formula; symmetry; system; theory; result
Hf3ZrTiN5; R3m, rhombohedral; neutral nitrogen-site vacancy (site 2 of 5), 40-atom cell; r²SCAN; electronic density of states near the Fermi level (within about 0.4 eV) 0.336 states/eV per atom
wollastonite-type CaGeO3; -; scandium substitutional on calcium (site 3 of 3), 1 in 6; r²SCAN; substitutional energy 1.20 eV
Ti2NbMoC4(11-20) surface; R-3m, rhombohedral; 4.6 Å film; PET-OMAD-S (machine-learned potential); E_surf 3.51 J m⁻²
YB2C(100) surface; Pbam, orthorhombic; 10.0 Å film; HSE; computed bandgap energy 0.00 eV